Calculated properties

1. (110)-oriented C15 LaPt2 surface, top layer a half layer of Pt, then LaPt: r2SCAN change in distance of the outermost Pt atoms from the slab midplane on relaxation -0.24 angstrom
2. (20-1)-oriented Sr3Zn3Al surface in No. 12, top layer Sr, then 2 Sr: r2SCAN change in distance of the outermost Sr atoms from the slab midplane on relaxation 0.00 angstrom
3. potassium ferrate(V) in No. 62, (001) surface, top layer K2O, then O: r2SCAN+U change in distance of the outermost O atoms from the slab midplane on relaxation 0.08 angstrom
4. (001)-oriented Ba2SrIrO6 surface in No. 12, top layer a half layer of Sr, then O: r2SCAN change in distance of the outermost Sr atoms from the slab midplane on relaxation -0.09 angstrom